Computed values

Co at the Σ3 (111)[1-10] symmetric tilt grain boundary in fcc Rh (one solute atom per 0.75 nm²) was studied in r²SCAN (remark: this method missed its lab check), where its energy change on moving the solute from a substitutional site in bulk Rh to the most stable segregation site equals -0.06 eV.
P at the Rh/β-Si<sub>3</sub>N<sub>4</sub> coincidence phase boundary, (111) plane of Rh against (0001) plane of β-Si<sub>3</sub>N<sub>4</sub> (1 solute per 1.56 nm², 25:3 surface unit cell match, twist angle 30°, Si<sub>3</sub>N<sub>4</sub> strain 2% and 2%) was studied in r²SCAN (remark: not checked against measurements; an idealized interface, with no sites tried inside the Si3N4), where its energy change on moving the solute from a substitutional site in bulk Rh to the most stable segregation site equals -1.88 eV.
Ti at the coincidence interface of Rh(111) with Si-terminated 3C-SiC(111) (one solute atom per 0.75 nm², matched at 4:3 surface cells, rotated by 30°, SiC strained by 0.7% and 0.7%) was studied in RPBE (remark: not checked against measurements; an idealized interface, with no sites tried inside the SiC), where its energy change on moving the solute from a substitutional site in bulk Rh to the most stable segregation site equals -0.11 eV.
silicon at the coincidence-lattice interface of rhodium (111) with the tantalum-terminated (0001) face of WC-type TaN (substituting at the most open Rh lattice site, areal density one solute per 1.00 nm², 16:13 cell matching, rotation angle 13.9°, TaN in-plane strains of 1.5% and 1.5%) was studied in r²SCAN (remark: not checked against measurements; an idealized interface, with no sites tried inside the TaN), where its segregation energy relative to a substitutional site in bulk Rh (negative = favorable segregation) equals 0.27 eV.
Within r²SCAN, W at the Rh/TiN coincidence phase boundary with (111) planes facing each other and Ti-terminated TiN (substituting at the most open Rh lattice site, areal density one solute per 1.00 nm², 16:13 cell matching, rotation angle 13.9°, TiN in-plane strains of -0.4% and -0.4%) (remark: not checked against measurements; an idealized interface, with no sites tried inside the TiN) is found to have a segregation energy relative to a substitutional site in bulk Rh (negative = favorable segregation) of 1.30 eV.